With PBEsol, we obtain for interstitial P in zinc-blende GaAs (F-43m) (charge -1) (remark: from a small supercell, whose images affect the defect strongly) a P–As distance (4th nearest As atom) of 3.22 Å and a spring constant along the line from phosphorus to the 4th closest arsenic atom of 0.7 eV/Å².